DFT results

Task: estimate the r2SCAN ΔSCF on HSE06 geometries result for a Si atom (bonded to 4 O at 1.61 to 1.64 Å; 5.7 Å into the amorphous SiO2 from the interface at the N face (000-1) of Al0.25Ga0.75N) in a stack of SiO2/Al0.25Ga0.75N (polar faces) (remark: atoms' shifts narrowly missed their lab check; one small model of the interface; the frozen core made Si's shifts 12% too large in test molecules).
Answer: core-level Si 2p binding-energy shift (relative to the mean line inside the amorphous SiO2) 0.26 eV

Task: estimate the r2SCAN result for Sc on Ru's site at the coherent twin boundary on (111) in Ru in Fm-3m.
Answer: Bader charge of Sc (on the site nearest the fault plane) 1.50 e, distance from Sc to its nearest atom (on the site nearest the fault plane) 2.709 Å, Bader charge of Sc (far from the fault) 1.53 e, distance from Sc to its nearest atom (far from the fault) 2.754 Å and relaxation volume (far from the fault) 6.0 Å³

Task: estimate the PBEsol on rescaled r2SCAN geometries result for a free-standing 2.97 nm thick (101) film of WSi2 in I4/mmm (30-atomic-layer slab, both surfaces Si-terminated, unrelaxed spacing of 0.99 Å to the subsurface W layer, T = 300 K, transport along [010]) (remark: not checked against measurements).
Answer: ballistic conductance per width 10.7 G₀/nm, ballistic conductance per cross-sectional area 0.279 ×10¹⁵ S/m², ratio to the bulk's ballistic conductance per area 2.06 and ratio to the bulk's conductivity (at the same constant relaxation time) 1.27

Q: What does scalar-relativistic CCSD(T) give for an isolated system of one neutral manganese atom and one neutral gallium atom (lowest state identified, atoms colliding head-on, vs. initial relative kinetic energy) (remark: not checked against measurements; less sure, as one determinant describes the pair poorly)?
A: The distance of closest approach (at 30 eV) is 1.268 Å.

Q: What does r2SCAN give for Ru2Al3 in I4/mmm (remark: not checked against measurements)?
A: The squared Drude plasma energy (along a) is 24.4 eV² and the squared Drude plasma energy (along c) is 9.35 eV².

Task: estimate the RPBE ΔSCF on r2SCAN+rVV10 geometries result for a surface Ti atom (bonded to 5 N, and to F of the adsorbate; level with the adsorbate-free surface's top heavy atom; one of 4 alike) beside the adsorbed product of the step MoF6 → MoF5* + F* on clean TiN(100) surface (adsorbed at a surface density of 0.86 × 10¹⁴ per cm²) (remark: its lab check passed, but had no case like this; the program warned about the relaxation's electronic state; may be in another magnetic state; its calibration, in a metal, may not carry over; the product may have lower forms; may include a change of magnetic state).
Answer: core-level Ti 2p3/2 binding energy (from the Fermi level, calibrated to one measured line) 454.46 eV

Q: What does RPBE give for an interstitial C atom in Ta2Si in I4/mcm (remark: not checked against measurements)?
A: The formation energy relative to that of C's most stable site (extreme Ta-rich limit, where a native defect costs no energy) is 2.48 eV, the formation energy relative to that of C's most stable site (extreme Si-rich limit, where a native defect costs no energy) is 0.00 eV and the formation energy relative to that of C's most stable site (chemical potentials midway between their two extremes) is 0.57 eV.

Task: estimate the HSE06-D3(BJ)//r2SCAN+rVV10 result for the reaction C-H* + RuO4 → C-(RuO4·H)* on SiOCH, modeled as methylated amorphous SiO2 with 2.8 Si-CH3 and 1.4 OH per nm² (1.45 nm² periodic slab model) (remark: not checked against measurements; one patch of a glass that a learned potential made; the slab may have a lower form).
Answer: reaction energy (from the separated reactants to the adsorbed products, with the surface annealed) -2.16 eV

Q: What does CCSD(T)//ωB97X-D3(BJ) give for the gas-phase dissociative electron attachment e⁻ + SiMe3(SMe) → SiMe3 + SMe⁻ (remark: not checked against measurements)?
A: The thermochemical threshold energy at 0 K is 2.07 eV.

Q: What does transition-state theory on r2SCAN+rVV10 give for Mo(C6H6)2 adsorbed on AlN(0001) surface terminated by NH2 on three quarters of the top Al and by NH3 on the remaining quarter (1.00 nm² periodic slab model) (remark: not checked against measurements; a structure isn't fully relaxed; the polar slab has an unscreened field)?
A: The Arrhenius activation energy of molecular desorption (250 °C) is 0.51 eV, the log10 of the prefactor of molecular desorption in s⁻¹ (250 °C) is 16.1, the log10 of the rate constant of molecular desorption in s⁻¹ (150 °C) is 10.0, the log10 of the rate constant of molecular desorption in s⁻¹ (250 °C) is 11.2, the log10 of the rate constant of molecular desorption in s⁻¹ (350 °C) is 12.0 and the log10 of the rate constant of molecular desorption in s⁻¹ (450 °C) is 12.5.

Task: estimate the HSE06 on r2SCAN geometries result for an O atom (bonded to 3 In and 1 Zn at 1.98 to 2.17 Å) in amorphous phase of In-Ga-Zn-O with 3:1:2 cation stoichiometry (pristine structure from quench run 5) (remark: such values missed their lab check; a learned potential made the glass).
Answer: quadrupole coupling C_Q of ¹⁷O 1.14 MHz

Task: estimate the harmonic transition-state theory on rev-vdW-DF2 result for scission of surface-bound CCHCHC(C)CC into surface-bound CCHCHC(C)C and a carbon adatom on Ir(211) (remark: this method missed its lab check on barriers).
Answer: log10 of the forward rate constant in s⁻¹ (200 °C) -5.8, log10 of the forward rate constant in s⁻¹ (300 °C) -2.5, log10 of the forward rate constant in s⁻¹ (400 °C) -0.2 and log10 of the backward rate constant in s⁻¹ (300 °C, per site at unit coverages) -4.6

Q: What does PBE0-D3(BJ)//ωB97X-D3(BJ) give for the gas-phase silylation SiH2I2 + Si2H6 → SiH3SiH2I + SiH3I (remark: not checked against measurements)?
A: The activation enthalpy at 298 K (from separated reactants, singlet path) is 190.3 kJ/mol.

Q: What does r2SCAN give for rock salt GaN with Si on 6.25% of the cation sites and compensating vacancies on 2.08% of the cation sites (stress-free, one quasi-random Ga44Si3N48 cell) (remark: the same calculation in r2SCAN+rVV10 missed its lab check)?
A: The energy relative to the wurtzite phase is 889.0 meV per formula unit.

Q: What does r2SCAN+rVV10 give for vacancy-compensated Be-doped Hf0.5Zr0.5O2 (monoclinic, P21/c) with 3.12% Be on cation sites and 1.56% vacancies on O sites (polar-phase (111) in-plane lattice, ε∥ = 0%, this phase in its lowest-energy epitaxial orientation, single quasirandom Zr16Hf15BeO63 supercell) (remark: the monoclinic phase is strongly distorted)?
A: The effective coordination number of Be is 3.0, the mean bond length of Be is 1.577 Å, the effective coordination number of Hf is 6.1, the mean bond length of Hf is 2.112 Å, the effective coordination number of Zr is 6.2 and the mean bond length of Zr is 2.131 Å.

Task: estimate the PBE0-D3(BJ)//ωB97X-D3(BJ) result for gaseous ZrF(OH) (name: fluoro(hydroxo)zirconium) (remark: not checked against measurements).
Answer: anion vertical detachment energy 0.75 eV

Q: What does LAK on r2SCAN geometries give for an In atom (with a share of the trapped electrons; neighbours O at 2.19, 2.45 and 2.45 Å; nearest metal Ga at 2.81 Å; 2.55 Å from the defect) at an O vacancy holding one H (charge -1; as H on metal; the missing O was bonded to 1 Ga and 2 Zn; nearest metals Ga at 1.8 Å, Zn at 2.1 Å, In at 2.5 Å, Zn at 3.0 Å and Zn at 3.4 Å) in InGaZnO4 with an amorphous structure (remark: such values missed their lab check, which had only other elements; a learned potential made the glass; metals trap two of the electrons, and in HSE06 such forms are almost never as stable as charge +1; includes a lasting rearrangement of the glass)?
A: The quadrupole coupling C_Q of ¹¹⁵In is -391 MHz and the field-gradient asymmetry η is 0.20.

Q: What does transition-state theory on rev-vdW-DF2//r2SCAN+rVV10 give for the reaction O-H* + HfCl4 → O-HfCl3* + HCl on hydroxylated m-ZrO2(-111) with 4.5 × 10¹⁴ bridging OH/cm² (1.33 nm² slab cell, gas phase at 10 Pa) (remark: this method missed its lab check on sticking probabilities; a higher saddle may lie on the way; an unconfirmed saddle; includes a rearrangement of the surface; the saddle covers only part of the step; the saddle may be that of another motion; with estimated vibrations)?
A: The Arrhenius activation energy of the reaction from the adsorbed state (250 °C) is 0.99 eV and the log10 of the rate constant of the reaction from the adsorbed state in s⁻¹ (250 °C) is 3.6.

Task: estimate the r2SCAN+rVV10 result for a full inhibitor layer of hexafluoroacetylacetone (enol) (bound by Hhfac + OH* → C5HO2F6* + H2O) on amorphous HfO2 with 6.7 OH per nm² (1.19 nm² cell, 2.5 molecules per nm²) (remark: one patch of a glass that a learned potential made).
Answer: diameter of the widest opening once the most weakly held molecule is removed 4.3 Å, fraction of the surface covered by the molecules' van der Waals spheres 0.88, diameter of the widest opening 2.4 Å and mean height of the molecules' top atoms above the surface 3.5 Å

Task: estimate the transition-state theory on ωB97M-V//r2SCAN+rVV10 result for the reaction Si-H* + BuPO3H2 → Si-O2P(OH)Bu* + H2 (BuPO3H2 = butylphosphonic acid) on H/Si(100)-(2×1) at one H per dimer atom (1.18 nm² slab cell, gas phase at 10 Pa) (remark: not checked against measurements).
Answer: log10 of the rate constant of desorption of the gaseous product in s⁻¹ (250 °C) 12.6

Q: What does r2SCAN+rVV10 give for a Cl atom (bonded to Al of the surface) of the adsorbed product of the step SiMe3Cl → SiMe3* + Cl* on clean α-Al2O3(0001) (adsorbed at a surface density of 0.73 × 10¹⁴ per cm²) (remark: the product may have lower forms)?
A: The bond length Cl-Al (to the surface) is 2.15 Å and the height above the adsorbate-free surface's top heavy atom is 2.6 Å.

Task: estimate the rev-vdW-DF2 result for one P atom filling a single Ti vacancy 1.0 Å beneath the Si-terminated (111) facet of TiSi2 (C54) (unit cell with a < b < c, P leaves the site during geometry optimization) (remark: the clean surface is partly reconstructed; metastable, as the impurity lies lower away from the site).
Answer: height of P above the clean surface's top atoms 0.74 Å, displacement of P from the lattice site 1.80 Å, distance from P to the nearest Si 2.27 Å, Bader charge of P -0.93 e and largest displacement of a host atom 0.65 Å

Q: What does r2SCAN+rVV10 give for a 4-layer stack of InSe in AbbA CaaC AccA CaaC stacking (sites lettered from the bottom, anions in capitals)?
A: The spacing between the facing atomic planes of layers 1 and 2 (from the bottom) is 3.121 Å, the spacing between the facing atomic planes of layers 2 and 3 (from the bottom) is 3.163 Å and the spacing between the facing atomic planes of layers 3 and 4 (from the bottom) is 3.169 Å.

Task: estimate the ωB97X-D3(BJ) result for gaseous TaH2Cl⁻ (quartet, anion of: chlorodihydridotantalum) (remark: a ground state's spin is unsure).
Answer: zero-point energy 0.279 eV

Q: What does RPBE-D3//r2SCAN+rVV10 give for InCl3 adsorbed on the clean β-Ga2O3(010) surface (coverage 0.73 × 10¹⁴ cm⁻², molecular state) (remark: not checked against measurements; partly dissociated, with a bond stretched by over 18%; counts from the monomer, though the vapour can be largely dimers; the surface is metastable, as it has a lower form; a bond of the surface opens)?
A: The adsorption energy (negative if bound) is -2.93 eV.

Q: What does PBEsol ΔSCF on r2SCAN+rVV10 geometries give for a surface Cu atom (bonded to 9 Cu, and to Si of the adsorbate; level with the adsorbate-free surface's top heavy atom; one of 2 alike) beside intact adsorbed SiH3 on bare Cu(111) slab (adsorbed at a surface density of 1.14 × 10¹⁴ per cm²) (remark: its lab check passed, but had no case like this)?
A: The core-level Cu 2p3/2 binding energy (from the Fermi level, calibrated to one measured line) is 932.84 eV and the core-level Cu 2p3/2 binding-energy shift (relative to the substrate's own line) is 0.03 eV.

Q: What does vdW-DF2 give for Si(OEt)4 adsorbed on bare W(110) (coverage 0.88 per nm², reacted: split into SiC6H15O3 (on W) and C2H5O (on W), 1 Si-O bond opened) (remark: the same calculation in r2SCAN+rVV10 missed its lab check; other products may be lower)?
A: The reactive adsorption energy from the gas (negative if exothermic) is -1.81 eV.

Task: estimate the transition-state theory on RPBE//r2SCAN+rVV10 result for the reaction H* + H* → H2(g) (recombinative desorption) at two neighbouring atoms of a step's edge (Ge-H and Ge-H) on H-terminated Si(001)-(2×1) with nonrebonded SB steps (4.73 nm² simulation cell) (remark: r2SCAN+rVV10 missed its lab check on barriers; a spin crossing wasn't calculated; a state with two lone dangling bonds may have a lower, spin-polarized form).
Answer: log10 of the rate constant of crossing the barrier in s⁻¹ (400 °C) 1.4, log10 of the rate constant of crossing the barrier in s⁻¹ (600 °C) 4.3, log10 of the rate constant of crossing the barrier in s⁻¹ (800 °C) 6.1 and log10 of the rate constant of crossing the barrier in s⁻¹ (1000 °C) 7.3

Q: What does r2SCAN+rVV10 give for In/F co-doped SrTiO3 perovskite (1 In replacing Ti and 1 F replacing O per 8 f.u.) (most favorable arrangement found, cell and ions relaxed, space group P1, referred to pseudo-cubic axes a ≤ b ≤ c) (remark: not checked against measurements)?
A: The lattice constant a is 3.925 Å, the lattice constant b is 3.925 Å, the lattice constant c is 3.943 Å, the volume per formula unit is 60.75 Å³, the mean bond angle at the anions that join octahedra is 167.1 degrees and the largest deviation of a cell angle from 90° is 0.2 degrees.

Task: estimate the transition-state theory on optB88-vdW//r2SCAN+rVV10 result for HfCl4 adsorbed on a full inhibitor layer of acetic acid (bound by AcOH → C2H3O2* + ½ H2; 7.2 per nm²) on bare Pt(111) (1.67 nm² cell) (remark: not checked against measurements; with estimated vibrations).
Answer: log10 of the rate constant of molecular desorption in s⁻¹ (150 °C) 12.7

Task: estimate the TASK on r2SCAN+rVV10 geometries result for an orthorhombic (Pca2_1) ZrO2(001) ferroelectric capacitor with Pd(111) electrodes at zero bias (single-domain slab with 8 cation planes, fcc palladium strained to fit it, atomically abrupt interfaces, polarization measured from the cubic fluorite structure) (remark: the same calculation in HSE06 missed its lab check; the electrode is strained by up to 5.9%).
Answer: electron barrier (interface that the polarization points away from) 2.68 eV, electron barrier (interface that the polarization points toward) 3.04 eV, hole barrier (interface that the polarization points away from) 2.42 eV and hole barrier (interface that the polarization points toward) 2.06 eV

Q: What does scalar-relativistic LDA give for an isolated system of one neutral lithium atom and one neutral neon atom (most stable electronic state found, E = 0 for the dissociated atoms) (remark: not checked against measurements)?
A: The interaction energy (0.25 Å apart) is 482.0 eV, the interaction energy (0.3 Å apart) is 324.8 eV, the interaction energy (0.35 Å apart) is 231.2 eV, the interaction energy (0.4 Å apart) is 173.2 eV, the interaction energy (0.45 Å apart) is 135.6 eV and the interaction energy (0.5 Å apart) is 109.0 eV.